DFT results

Within PBEsol, a (11$\bar{2}$0)-oriented surface of NbCu$_{2}$ [P6/mmm] (6.4 Å thick film) is found to have an electronic DOS in a window of about ±0.2 eV centered on the Fermi energy of 0.872 states/eV per atom.
Within HSEsol, Fe$_{5}$WSi$_{4}$ [P4/mmm] is found to have an electronic DOS in a window of about ±0.2 eV centered on the Fermi energy of 0.195 states/eV per atom.
A (110)-oriented surface of ScHfZnIn [P4mm] (8.9 Å thick film) was studied in vdW-DF3-opt1, where its electronic DOS in a window of about ±0.2 eV centered on the Fermi energy equals 1.010 states/eV per atom.
A (10$\bar{1}$0)-oriented surface of O3-LiMoO$_{2}$ (4.8 Å thick film) was studied in PBEsol, where its electronic DOS in a window of about ±0.2 eV centered on the Fermi energy equals 0.280 states/eV per atom.
Within PBEsol, a (100)-oriented surface of Ta$_{3}$W$_{2}$Mo$_{2}$ [P$\bar{1}$] (8.1 Å thick film) is found to have an electronic DOS in a window of about ±0.2 eV centered on the Fermi energy of 0.799 states/eV per atom.
The (010) surface of RbO2 [C2/c] (6.8 Å film) was studied in LDA, where its electronic DOS in a window of about ±0.2 eV centered on the Fermi energy equals 1.403 states/eV per atom.
A (110)-oriented surface of Mg$_{3}$HfNi$_{4}$ [P4/mmm] (10.9 Å thick film) was studied in HSE06, where its electronic DOS in a window of about ±0.2 eV centered on the Fermi energy equals 0.438 states/eV per atom.
Within PBEsol, FeCu$_{2}$Al$_{4}$ [I4/mmm] is found to have an electronic DOS in a window of about ±0.2 eV centered on the Fermi energy of 0.468 states/eV per atom.